Simulation summary

| Compound | Symmetry | System | Method | Result |
|---|---|---|---|---|
| WSnSe4 | P-6m2 | on the lattice of WSnS4 | rev-vdW-DF2 | lowest optical phonon frequency at Γ (imaginary shown as negative) 36.64 cm-1 |
| tetragonal Ba2PbHf3O9 | No. 123 | - | MACE-MPA-0 (machine-learned potential) | lowest optical phonon frequency at Γ (imaginary shown as negative) -74.26 cm-1 |
| rhombohedral AuO2 (gold dioxide) | No. 166 | - | optB88-vdW | lowest optical phonon frequency at Γ (imaginary shown as negative) 309.1 cm-1 |
| cubic ZrS2 (zirconium disulfide) | No. 225 | - | DFT-PBEsol | lowest optical phonon frequency at Γ (imaginary shown as negative) 154.3 cm-1 |
| α-quartz silica | No. 152 | -1.5% isotropic strain within the (0001) plane | DFT-PBE | lowest optical phonon frequency at Γ (imaginary shown as negative) 122.3 cm-1 |
| half-Heusler TiPtGe | - | +1% isotropic strain within the (111) plane | DFT-PBEsol | lowest optical phonon frequency at Γ (imaginary shown as negative) 192.0 cm-1 |
| tetragonal lanthanum dicarbide | No. 139 | - | WC | lowest optical phonon frequency at Γ (imaginary shown as negative) 296.8 cm-1 |
| trigonal InGa4ScN6 | No. 156 | - | MACE-MPA-0 (machine-learned potential) | lowest optical phonon frequency at Γ (imaginary shown as negative) 44.81 cm-1 |
| tetragonal LiAg3Cl2Br2 | No. 99 | - | GFN1-xTB (tight binding) | lowest optical phonon frequency at Γ (imaginary shown as negative) -70.16 cm-1 |
| orthorhombic GeSiO4 | No. 65 | with the lattice vectors of SnSiO4 | MACE-MPA-0 (machine-learned potential) | lowest optical phonon frequency at Γ (imaginary shown as negative) 104.2 cm-1 |
| cubic Mg3ZnO4 | No. 221 | +1.2% [111] uniaxial strain | DFT-PBEsol | lowest optical phonon frequency at Γ (imaginary shown as negative) 179.7 cm-1; average electronic part of the relative permittivity 3.730; polarization-averaged long-wavelength refractive index 1.931; optical anisotropy Δn (n_e − n_o) 0.008 |
| CsCl-type RuSi | Pm-3m | +1.5% biaxial strain in the (110) plane | PET-MAD-S 1.6 (machine-learned potential) | lowest optical phonon frequency at Γ (imaginary shown as negative) 199.1 cm-1 |
| Al4SbAs3 | P-43m | +1.5% biaxial strain in the (001) plane | DFT-r2SCAN | lowest optical phonon frequency at Γ (imaginary shown as negative) 91.83 cm-1 |
| monoclinic Ge3Si5 | No. 8 | +1.5% [100] uniaxial strain | DFT-r2SCAN | lowest optical phonon frequency at Γ (imaginary shown as negative) 88.01 cm-1 |
| rhombohedral Pb2SSe | No. 166 | +1.5% isotropic strain within the (0001) plane | DFT-PBEsol | lowest optical phonon frequency at Γ (imaginary shown as negative) 42.72 cm-1 |
| trigonal PbSiBi2 | No. 156 | - | PET-MAD-S 1.6 (machine-learned potential) | lowest optical phonon frequency at Γ (imaginary shown as negative) 24.67 cm-1 |
| WSeTe | - | isolated sheet | rev-vdW-DF2 | lowest optical phonon frequency at Γ (imaginary shown as negative) 135.1 cm-1 |
| VCoSi2 | P4/mmm | - | PET-OMat-S (machine-learned potential) | lowest optical phonon frequency at Γ (imaginary shown as negative) 134.5 cm-1 |
| tetragonal CsTlIBr | No. 123 | - | DFT-PBE | lowest optical phonon frequency at Γ (imaginary shown as negative) -42.89 cm-1; average electronic part of the relative permittivity 3.525 |
| cuprite (cuprous oxide) | - | +1.6% isotropic strain within the (001) plane | rigid-ion Morse (force field) | lowest optical phonon frequency at Γ (imaginary shown as negative) -51.39 cm-1 |
| trigonal InGaAlN3 | No. 156 | - | DFT-PBEsol | lowest optical phonon frequency at Γ (imaginary shown as negative) 56.62 cm-1 |
| monoclinic NbV3O8 | No. 10 | - | MACE-MPA-0 (machine-learned potential) | lowest optical phonon frequency at Γ (imaginary shown as negative) -98.09 cm-1 |
| orthorhombic HfTiN2 | No. 59 | - | DFT-r2SCAN | lowest optical phonon frequency at Γ (imaginary shown as negative) 151.3 cm-1 |
| orthorhombic HfVB2 | No. 26 | - | PET-MAD-S 1.6 (machine-learned potential) | lowest optical phonon frequency at Γ (imaginary shown as negative) 141.6 cm-1 |
| trigonal InAlNSb | No. 156 | +2% strain along [0001], no Poisson relaxation | DFT-PBE | lowest optical phonon frequency at Γ (imaginary shown as negative) 63.67 cm-1 |
| trigonal GeSi2C2Sn | No. 156 | - | SevenNet-l3i5 (machine-learned potential) | lowest optical phonon frequency at Γ (imaginary shown as negative) 62.09 cm-1 |
| Sb2Te3 | - | sheet, +1.5% biaxial strain in its plane | DFT-PBEsol | lowest optical phonon frequency at Γ (imaginary shown as negative) 47.71 cm-1 |
| tetragonal SnSi3 | No. 115 | -3% isotropic strain within the (001) plane | DFT-PBE | lowest optical phonon frequency at Γ (imaginary shown as negative) 91.27 cm-1 |
| ilmenite-type ZnTiO3 | R-3 | - | DFT-PBEsol | lowest optical phonon frequency at Γ (imaginary shown as negative) 138.4 cm-1; average electronic part of the relative permittivity 5.900; polarization-averaged long-wavelength refractive index 2.429; optical anisotropy Δn (n_e − n_o) -0.240 |
| ZnHgTe2 | R3m | +1% biaxial strain in the (0001) plane | PET-OMAD-S (machine-learned potential) | lowest optical phonon frequency at Γ (imaginary shown as negative) 23.70 cm-1 |
| tetragonal ZrTiO4 (zirconium titanate) | No. 119 | +2% biaxial (001) strain at constant perpendicular cell length | DFT-PBE | lowest optical phonon frequency at Γ (imaginary shown as negative) -244.6 cm-1; average electronic part of the relative permittivity 5.657 |
| 2H-CuInO2 | P63/mmc | +3.6% biaxial strain in the (0001) plane | r2SCAN+D3(BJ) | lowest optical phonon frequency at Γ (imaginary shown as negative) 33.60 cm-1 |